Compound; Space group; System; Functional; Ionisation energy [eV]; expt.
ordered Zn0.5Cd0.5O; P4/mmm; (110) slab, d_slab = 9.0 Å; r2SCAN; 4.68; -
InSb; -; (110) slab, d_slab = 9.4 Å; PBEsol; 4.52; ionisation energy = 4.77 eV (single crystal, (110) face, 300 K, p-type, 5e14 cm-3, photoelectric emission)